Simulation summary

According to r2SCAN meta-GGA, P on Si's site next to interstitial O in β-Si3N4 (P63/m) (net spin 0 μB at charge +1 and 1 μB at charge 0, in a metastable form at charge +1) (remark: it has rearranged away from the named sites; the pair isn't bound at some charges; one charge would lose its carrier to a band; from an extrapolated curve; such values missed their lab check) has a structural relaxation energy of the q = +1 state from the atomic positions of the q = 0 state of 1.19 eV. At the DD-r2SCAN level, a pair made of a boron-on-carbon substitution and a magnesium-on-silicon substitution in 4H-SiC (on the hexagonal site of Si and the quasi-cubic site of C, net spin 2 μB at charge +1 and 1 μB at charge 0, in a metastable form at charge +1) (remark: one charge is never the lowest (negative U); such values missed their lab check) shows a structural relaxation energy of the q = +1 state from the atomic positions of the q = 0 state of 0.29 eV, a Huang–Rhys factor on the q = +1 potential energy surface, starting from the q = 0 structure of 4.5, an effective vibrational energy ħΩ of the charge +1 state along the +1/0 configuration coordinate of 52 meV, a structural relaxation energy of the q = 0 state from the atomic positions of the q = +1 state of 0.34 eV, a Huang–Rhys factor on the q = 0 potential energy surface, starting from the q = +1 structure of 4.9 and an effective vibrational energy ħΩ of the charge 0 state along the +1/0 configuration coordinate of 61 meV. At the r2SCAN meta-GGA level, Tc on Si's site in α-quartz SiO2 (P3221) (net spin 3 μB at charge 0 and 4 μB at charge -1) (remark: such values missed their lab check) shows a structural relaxation energy of the q = 0 state from the atomic positions of the q = -1 state of 1.50 eV, a Huang–Rhys factor on the q = 0 potential energy surface, starting from the q = -1 structure of 61, an effective vibrational energy ħΩ of the charge 0 state along the 0/-1 configuration coordinate of 20 meV, a structural relaxation energy of the q = -1 state from the atomic positions of the q = 0 state of 1.45 eV, a Huang–Rhys factor on the q = -1 potential energy surface, starting from the q = 0 structure of 48 and an effective vibrational energy ħΩ of the charge -1 state along the 0/-1 configuration coordinate of 25 meV. At the r2SCAN meta-GGA level, a pair made of a substitutional bismuth atom and carbon at an interstitial site in Si-I (net spin 0 μB at charge +1 and 1 μB at charge 0, in a metastable form at charge 0) (remark: such values missed their lab check) shows a structural relaxation energy of the q = +1 state from the atomic positions of the q = 0 state of 0.12 eV, a Huang–Rhys factor on the q = +1 potential energy surface, starting from the q = 0 structure of 5.9, an effective vibrational energy ħΩ of the charge +1 state along the +1/0 configuration coordinate of 20 meV, a structural relaxation energy of the q = 0 state from the atomic positions of the q = +1 state of 0.10 eV, a Huang–Rhys factor on the q = 0 potential energy surface, starting from the q = +1 structure of 4.5 and an effective vibrational energy ħΩ of the charge 0 state along the +1/0 configuration coordinate of 22 meV. At the DD-r2SCAN level, a pair made of an yttrium-on-hafnium substitution and hydrogen at an interstitial site in m-HfO2 (net spin 0 μB at charge 0 and 1 μB at charge -1) (remark: one charge is never the lowest (negative U); such values missed their lab check) shows a structural relaxation energy of the q = 0 state from the atomic positions of the q = -1 state of 1.12 eV, a Huang–Rhys factor on the q = 0 potential energy surface, starting from the q = -1 structure of 29, an effective vibrational energy ħΩ of the charge 0 state along the 0/-1 configuration coordinate of 33 meV and an effective vibrational energy ħΩ of the charge -1 state along the 0/-1 configuration coordinate of 31 meV. According to HISS, a tantalum-on-gallium substitution in zinc-blende GaAs (F-43m, No. 216) (net spin 0 μB at charge +2 and 1 μB at charge +1) (remark: such values missed their lab check) has a structural relaxation energy of the q = +2 state from the atomic positions of the q = +1 state of 0.14 eV, a Huang–Rhys factor on the q = +2 potential energy surface, starting from the q = +1 structure of 6.0, an effective vibrational energy ħΩ of the charge +2 state along the +2/+1 configuration coordinate of 22 meV, a structural relaxation energy of the q = +1 state from the atomic positions of the q = +2 state of 0.14 eV, a Huang–Rhys factor on the q = +1 potential energy surface, starting from the q = +2 structure of 5.9 and an effective vibrational energy ħΩ of the charge +1 state along the +2/+1 configuration coordinate of 23 meV. According to HSE06 hybrid DFT, Li on Al's site in alpha-Al2O3 (R-3c) (net spin 1 μB at charge -1 and 0 μB at charge -2) (remark: such values missed their lab check) has a structural relaxation energy of the q = -1 state from the atomic positions of the q = -2 state of 1.01 eV, a Huang–Rhys factor on the q = -1 potential energy surface, starting from the q = -2 structure of 14, an effective vibrational energy ħΩ of the charge -1 state along the -1/-2 configuration coordinate of 58 meV, a structural relaxation energy of the q = -2 state from the atomic positions of the q = -1 state of 1.51 eV, a Huang–Rhys factor on the q = -2 potential energy surface, starting from the q = -1 structure of 21 and an effective vibrational energy ħΩ of the charge -2 state along the -1/-2 configuration coordinate of 66 meV. At the HSE06 hybrid DFT level, Sn on La's site in hexagonal La2O3 (P-3m1) (net spin 1 μB at charge 0 and 0 μB at charge -1) (remark: one charge is never the lowest (negative U); such values missed their lab check) shows a structural relaxation energy of the q = 0 state from the atomic positions of the q = -1 state of 1.25 eV, a Huang–Rhys factor on the q = 0 potential energy surface, starting from the q = -1 structure of 33, an effective vibrational energy ħΩ of the charge 0 state along the 0/-1 configuration coordinate of 34 meV, a structural relaxation energy of the q = -1 state from the atomic positions of the q = 0 state of 1.29 eV, a Huang–Rhys factor on the q = -1 potential energy surface, starting from the q = 0 structure of 38 and an effective vibrational energy ħΩ of the charge -1 state along the 0/-1 configuration coordinate of 29 meV. According to r2SCAN meta-GGA, Co on Y's site in cubic Y2O3 (Ia-3) (on the Y site with 6 O neighbours at a mean 2.28 Å, net spin 3 μB at charge -1 and 2 μB at charge -2, in a metastable form at charge -1) (remark: such values missed their lab check) has a structural relaxation energy of the q = -1 state from the atomic positions of the q = -2 state of 1.35 eV. At the HSE06 hybrid DFT level, Fe on Ga's site next to interstitial F in wurtzite GaN (P63mc) (net spin 3 μB at charge +1 and 4 μB at charge 0, in a metastable form at charge 0) (remark: the same atoms are lower as another defect; may be a broken-symmetry spin state; the pair isn't bound at some charges; from an extrapolated curve; such values missed their lab check) shows a structural relaxation energy of the q = +1 state from the atomic positions of the q = 0 state of 0.66 eV and a Huang–Rhys factor on the q = +1 potential energy surface, starting from the q = 0 structure of 19. According to r2SCAN meta-GGA, Se on O's site in β-Ga2O3 (C2/m) (on the O site with 3 Ga neighbours at a mean 1.91 Å, net spin 0 μB at charge +4 and 1 μB at charge +3, in a metastable form at charge +4) (remark: it has rearranged away from the named sites; one charge is never the lowest (negative U); an unsure charge correction; from an extrapolated curve; such values missed their lab check) has a structural relaxation energy of the q = +4 state from the atomic positions of the q = +3 state of 1.85 eV and a Huang–Rhys factor on the q = +4 potential energy surface, starting from the q = +3 structure of 39. At the r2SCAN meta-GGA level, a selenium-on-zinc antisite in cubic ZnSe (net spin 0 μB at charge 0 and 1 μB at charge -1) (remark: a lower electronic state was found; such values missed their lab check) shows a structural relaxation energy of the q = 0 state from the atomic positions of the q = -1 state of 0.91 eV. According to HSE06 hybrid DFT, a chromium-on-aluminum substitution in wurtzite AlN (net spin 1 μB at charge +2 and 2 μB at charge +1) (remark: such values missed their lab check) has a structural relaxation energy of the q = +2 state from the atomic positions of the q = +1 state of 0.71 eV, a Huang–Rhys factor on the q = +2 potential energy surface, starting from the q = +1 structure of 7.9, an effective vibrational energy ħΩ of the charge +2 state along the +2/+1 configuration coordinate of 84 meV, a structural relaxation energy of the q = +1 state from the atomic positions of the q = +2 state of 0.75 eV, a Huang–Rhys factor on the q = +1 potential energy surface, starting from the q = +2 structure of 8.4 and an effective vibrational energy ħΩ of the charge +1 state along the +2/+1 configuration coordinate of 83 meV. According to HISS, a chromium-on-hafnium substitution in ordered Hf0.5Zr0.5O2 (Pc, No. 7) (net spin 1 μB at charge +1 and 2 μB at charge 0) (remark: such values missed their lab check) has a structural relaxation energy of the q = +1 state from the atomic positions of the q = 0 state of 1.15 eV, a Huang–Rhys factor on the q = +1 potential energy surface, starting from the q = 0 structure of 31, an effective vibrational energy ħΩ of the charge +1 state along the +1/0 configuration coordinate of 31 meV, a structural relaxation energy of the q = 0 state from the atomic positions of the q = +1 state of 1.47 eV, a Huang–Rhys factor on the q = 0 potential energy surface, starting from the q = +1 structure of 44 and an effective vibrational energy ħΩ of the charge 0 state along the +1/0 configuration coordinate of 29 meV. According to r2SCAN meta-GGA, a substitutional chlorine atom in diamond (C) (net spin 2 μB at charge +1 and 3 μB at charge 0) (remark: the spin is unsure; such values missed their lab check) has a structural relaxation energy of the q = +1 state from the atomic positions of the q = 0 state of 0.62 eV, a Huang–Rhys factor on the q = +1 potential energy surface, starting from the q = 0 structure of 9.9, an effective vibrational energy ħΩ of the charge +1 state along the +1/0 configuration coordinate of 63 meV, a structural relaxation energy of the q = 0 state from the atomic positions of the q = +1 state of 0.78 eV, a Huang–Rhys factor on the q = 0 potential energy surface, starting from the q = +1 structure of 12 and an effective vibrational energy ħΩ of the charge 0 state along the +1/0 configuration coordinate of 65 meV. At the HSE06 hybrid DFT level, a platinum-on-zirconium substitution in baddeleyite (ZrO2) (net spin 0 μB at charge -2 and 1 μB at charge -3) (remark: one charge is never the lowest (negative U); such values missed their lab check) shows a structural relaxation energy of the q = -2 state from the atomic positions of the q = -3 state of 1.61 eV, a Huang–Rhys factor on the q = -2 potential energy surface, starting from the q = -3 structure of 32, an effective vibrational energy ħΩ of the charge -2 state along the -2/-3 configuration coordinate of 47 meV and an effective vibrational energy ħΩ of the charge -3 state along the -2/-3 configuration coordinate of 37 meV. At the r2SCAN meta-GGA level, Ir on Ti's site in rutile TiO2 (P42/mnm) (net spin 2 μB at charge +3 and 3 μB at charge +2) (remark: the spin is unsure; depends on the cell's size; from an extrapolated curve; such values missed their lab check) shows a structural relaxation energy of the q = +3 state from the atomic positions of the q = +2 state of 0.49 eV and a Huang–Rhys factor on the q = +3 potential energy surface, starting from the q = +2 structure of 7.5.